First-principles data

We ran r2SCAN+rVV10 on a free-standing (110) film of 8 cation layers cut from polar orthorhombic (Pca21) ZrO2 (polar axis c, with 1 × (O replaced by NH) on each face per 37 Å² cell) (remark: not checked against measurements) and found that its mean cation Bader charge in cation layer 1 (counted from the surface, mean of both faces) is 2.57 e, its mean cation Bader charge in cation layer 2 (counted from the surface, mean of both faces) is 2.65 e, its mean cation Bader charge in cation layer 3 (counted from the surface, mean of both faces) is 2.68 e and its mean cation Bader charge in cation layer 4 (counted from the surface, mean of both faces) is 2.68 e.